First-principles data

LAK on r2SCAN geometries gives the O atom (of those within 4 Å) whose 1s level changes most at an O vacancy (charge +2) in a-In–Ga–Zn–O with cation ratio In:Ga:Zn = 3:1:2 (remark: such values missed their lab check; a learned potential made the glass; some sites aren't minima in HSE06; some sites include a lasting rearrangement of the glass) a ¹⁷O NMR quadrupolar coupling magnitude abs(C_Q), averaged over 29 sites of 3.27 MHz, a lowest absolute value of C_Q(¹⁷O) across 29 sites of 1.03 MHz, a maximum absolute nuclear quadrupole coupling constant C_Q of oxygen-17 among 29 sites of 5.76 MHz, a 1σ dispersion in the magnitude of C_Q (e²qQ/h) for ¹⁷O over 29 sites of 1.12 MHz, a ¹⁷O NQCC magnitude abs(C_Q), averaged over the 6 sites where it is bonded to 2 In, 1 Ga and 1 Zn of 3.09 MHz and an average absolute ¹⁷O quadrupole coupling constant C_Q for the 5 sites where O is bonded to 2 In and 2 Zn of 2.26 MHz.
DFT (r2SCAN) gives the O atom (of those within 4 Å) whose 1s level changes most at an O vacancy holding two H (charge 0) in amorphous In-Zn oxide (In:Zn = 2:1) (remark: such values missed their lab check; a learned potential made the glass; some sites aren't minima in HSE06; some sites include a lasting rearrangement of the glass) a ¹⁷O NMR quadrupolar coupling magnitude abs(C_Q), averaged over 8 sites of 3.34 MHz, a lowest absolute value of C_Q(¹⁷O) across 8 sites of 1.77 MHz, a maximum absolute nuclear quadrupole coupling constant C_Q of oxygen-17 among 8 sites of 5.34 MHz and a 1σ dispersion in the magnitude of C_Q (e²qQ/h) for ¹⁷O over 8 sites of 1.33 MHz.